Simulation summary

an O vacancy with added H near the interface of amorphous Al2O3 on bixbyite In2O3(001), 0.0 Å into the bixbyite In2O3 from interface 1 by HISS (remark: one site in one model; the passivant doesn't stay bonded at the defect; a nearby site is lower; a lower state of another sort isn't counted; the same calculation in HSE06 missed its lab check) => charge-transition level (+3/+1) above the valence band edge of bixbyite In2O3 2.53 eV